* N6Sr2W2Y (space group #139): r2SCAN meta-GGA crystallographic density D_x 7.66 g/cm³, atomization energy per atom 5.98 eV per atom, N(E_F) 0.099 per eV per atom
* Co2Ir (space group P-3m1): r2SCAN meta-GGA K_0 261 GPa
* HfN12Y10 (space group #107): r2SCAN meta-GGA weighted surface energy of the Wulff shape 0.64 J/m^2, proportion of the equilibrium particle surface occupied by the dominant facet type 60 %, Wulff shape flatness 2.96, elongation of the equilibrium crystal habit 1, Wadell sphericity of the Wulff polyhedron 0.70, energy of formation of a 5 nm nanocrystal -1.749 eV per atom
* Se2SrTl2 (space group #166): r2SCAN meta-GGA average volume per atom 32.6 Å³ per atom
* Ba2NbO6Zr (space group #187), gap: HSE06, wavelength: 589, thickness: 500: r2SCAN with independent particles and HSE06's gap difference in optical absorption threshold between polarizations 0.00 eV, optical absorption coefficient α at 589 nm 0.00 per μm, maximum theoretical power conversion efficiency (PCE) of a solar absorber layer 500 nm thick 10.9 %, electronic contribution to the relative permittivity at the independent-particle level 4.92
* CoSi2W4 (space group #65): r2SCAN meta-GGA net spin moment 0.00 Bohr magnetons per atom
* O8W3Zn3 (space group #160): HSE06 hybrid DFT calculated E_g (direct) 1.88 eV, calculated SOC-corrected band gap 1.64 eV
* As14In19Te7 (space group #157): r2SCAN+rVV10 shear modulus of elasticity 20 GPa, Young's modulus E 52 GPa